Within HSE06, rhombohedral RbTlI2 [No. 160] is found to have a mean atomic volume of 48.3 A^3/atom.

Within r2SCAN, CuInSnTe2Se2 [P1] is found to have a calculated band gap of 0.56 eV.

Within r2SCAN, a (101) film of Ta3WMn2 (about 12 Å thick ({310} on the underlying cubic axes), with Co for the outermost Mn) (remark: doubtful: a missing or small moment may come from starting with too little spin, or none) is found to have a density of states N(E) averaged over approximately EF ± 0.2 eV of 0.731 states/eV per atom.

Within PBEsol, a tetragonal CaRh2Si2(100) slab [No. 139] (4.0 Å thin film) (remark: doubtful) is found to have a density of states N(E) averaged over approximately EF ± 0.2 eV of 0.567 states/eV per atom.

a tetragonal U2Fe2Sn(100) slab [No. 127] (7.2 Å thin film) was studied in PBEsol, where its surface energy equals 1.79 J m-2.

A V_Ta× center in trigonal TiTaGe [No. 157] (27-atom host supercell, chemical potentials taken from the elemental phases) was studied in PBEsol, where its defect formation enthalpy ΔHf equals 2.25 eV.

Within r2SCAN, a tetragonal CaIr2Sn2(110) slab [No. 129] (6.5 Å thin film) is found to have a surface energy of 1.14 J m-2.

Within rVV10, monoclinic HfZrTi2S8 [No. 12] is found to have a calculated band gap of 0.28 eV.

Within LDA, a tetragonal AgCd2GaSe4(100) slab [No. 121] (6.0 Å thin film) is found to have an ionization potential of 5.70 eV.

Within r2SCAN, a hexagonal TiCrAlC(11-20) slab [No. 187] (4.4 Å thin film) is found to have a nearest-neighbor distance averaged over all atoms of 2.119 Å, a height difference between the highest and lowest nuclei in the film of 2.979 Å and a minimum nearest-neighbour distance of 1.898 Å.

In4Al4P7As [Pm] was studied in HSE06, where its calculated widest DOS gap near the Fermi level EF equals 1.905 eV and its calculated highest occupied to lowest unoccupied eigenvalue gap equals 1.905 eV.

an orthorhombic In3B2PAs4(100) slab [No. 44] (5.7 Å thin film) was studied in HSE06, where its density of states N(E) averaged over approximately EF ± 0.2 eV equals 0.096 states/eV per atom.

a rhombohedral Fe3Ir(0001) slab [No. 166] (4.3 Å thin film) was studied in HSE06, where its electron work function equals 3.88 eV.

Within r2SCAN+SOC, a Pb_In center (next to 3 Cu, 6 In and 2 Ni) in trigonal NiCuIn3 [No. 156] (site fraction 1/18) is found to have a density of states N(E) averaged over approximately EF ± 0.4 eV of 0.272 states/eV per atom.

a tetragonal Hf6FeNi(100) slab [No. 139] (11.2 Å thin film) was studied in HSE06, where its density of states N(E) averaged over approximately EF ± 0.2 eV equals 0.686 states/eV per atom.

Within r2SCAN, an orthorhombic YIrZn(100) slab [No. 63] (6.2 Å thin film) is found to have a nearest-neighbor distance averaged over all atoms of 2.607 Å, a height difference between the highest and lowest nuclei in the film of 4.391 Å and a minimum nearest-neighbour distance of 2.543 Å.

tetragonal Sr2MgPd4Sb3 [No. 115] was studied in PET-MAD-S 1.6 (machine-learned potential) (remark: doubtful: the cell is unstable against strain in DFT), where its GH equals 24.28 GPa, its polycrystalline Young's modulus (Hill) equals 65.88 GPa, its elastic stiffness coefficient c11 equals 117.7 GPa, its elastic stiffness coefficient c12 equals 36.12 GPa, its elastic stiffness coefficient c13 equals 68.93 GPa and its elastic stiffness coefficient c33 equals 115.1 GPa.

A neutral Ir vacancy in Sc5Ir3 [P63/mcm] (32-atom cell) was studied in r2SCAN, where its density of states N(E) averaged over approximately EF ± 0.4 eV equals 0.803 states/eV per atom.

Within HSE06, a Cu_i× center in tetragonal LaCu4AsP2 [No. 129] (32-atom simulation cell) is found to have a density of states N(E) averaged over approximately EF ± 0.4 eV of 0.098 states/eV per atom.

Within PBEsol, an Ir_Cu center in chalcopyrite copper aluminum diselenide (site fraction 1/10) is found to have a total magnetization of the cell of 2 μ_B and a largest on-site spin moment of 0.875 μ_B.

Within HSE06, monoclinic HfZn3AlGa2 [No. 12] is found to have a bulk modulus B0 of 82 GPa.

Within PBEsol, a tetragonal Co2NiAg(110) slab [No. 99] (3.7 Å thin film) is found to have a magnetic moment of 1.07 μB/atom.

monoclinic Ta2RuSi2 [No. 12] was studied in r2SCAN, where its density of states N(E) averaged over approximately EF ± 0.2 eV equals 0.398 states/eV per atom.

Within HSEsol, a tetragonal TiTaCu(100) slab [No. 129] (4.8 Å thin film) (remark: doubtful: it includes the strain energy of another functional's geometry) is found to have a surface energy of 2.42 J m-2.

Within r2SCAN, monoclinic Hf2Te3Se5 [No. 6] is found to have a mean atomic volume of 27.8 A^3/atom.

Within HSE03, tetragonal Li2BeGeSe4 [No. 82] is found to have a CBM effective mass of 0.69 m₀.

A Lu_Sc center (9-fold site) in monoclinic Sc6Ru5Sn [No. 12] (site fraction 1/12) was studied in r2SCAN+SOC, where its density of states N(E) averaged over approximately EF ± 0.4 eV equals 0.407 states/eV per atom.

Within PET-MAD-S 1.6+D3(BJ) (machine-learned potential), a sheet of CdBr2 [P63mc] (4 layers) is found to have a cleaving energy of 0.24 J m-2.

Within optB88-vdW, a tetragonal HfTi4C5(110) slab [No. 139] (4.4 Å thin film) (remark: doubtful: it includes the strain energy of another functional's geometry) is found to have a surface energy of 2.01 J m-2.

A V_Ni× center (site 3 of 4) in tetragonal TaNi9Sb2 [No. 123] (48-atom host supercell, chemical potentials taken from the elemental phases) was studied in SevenNet-l3i5 (machine-learned potential), where its defect formation enthalpy ΔHf equals 0.42 eV.

Within B1WC, trigonal BaMgAg2V2O8 [No. 147] is found to have a calculated widest DOS gap near the Fermi level EF of 4.166 eV and a calculated highest occupied to lowest unoccupied eigenvalue gap of 4.166 eV.

tetragonal V3Mo2Rh [No. 123] was studied in PET-OMat-S (machine-learned potential), where its mean atomic volume equals 14.3 A^3/atom.